Calculated properties

r2SCAN+rVV10 run on Ba2Au3InSb4 (barium gold indium antimonide) (P-4m2) finished: mean Bader charge (Ba) = 1.35 e, mean Bader charge (Au) = -0.76 e, mean Bader charge (In) = 0.24 e, mean Bader charge (Sb) = -0.17 e
r²SCAN run on BaFe2P2 (barium iron phosphide) (I4/mmm) finished: mean Bader charge (Ba) = 1.34 e, mean Bader charge (Fe) = 0.54 e, mean Bader charge (P) = -1.21 e
r²SCAN run on Cs2TiF6 (cesium hexafluorotitanate) (Fm-3m) finished: mean Bader charge (Cs) = 0.94 e, mean Bader charge (Ti) = 2.52 e, mean Bader charge (F) = -0.73 e
r2SCAN+rVV10 run on KGaAl2I8 (P-3) finished: mean Bader charge (K) = 0.91 e, mean Bader charge (Ga) = 0.58 e, mean Bader charge (Al) = 2.19 e, mean Bader charge (I) = -0.73 e
r2SCAN+rVV10 run on C8H18BrNO2SZn (P-1) finished: mean Bader charge (N) = -1.28 e, mean Bader charge (H) = 0.05 e, mean Bader charge (Zn) = 1.12 e, mean Bader charge (C) = 0.17 e, mean Bader charge (O) = -1.30 e, mean Bader charge (S) = 1.25 e
r2SCAN+rVV10 run on SnSb6Te10 (R-3m) finished: mean Bader charge (Sn) = 0.68 e, mean Bader charge (Sb) = 0.60 e, mean Bader charge (Te) = -0.43 e
r2SCAN+U run on Rb4NaPu3O12 (rubidium sodium plutonium oxide) (C2/m) finished: mean Bader charge (Rb) = 0.86 e, mean Bader charge (Na) = 0.90 e, mean Bader charge (Pu) = 2.71 e, mean Bader charge (O) = -1.04 e
r²SCAN run on Sc6Mg5Sb (scandium magnesium antimonide) (Cmmm) finished: mean Bader charge (Sc) = 0.95 e, mean Bader charge (Sb) = -2.45 e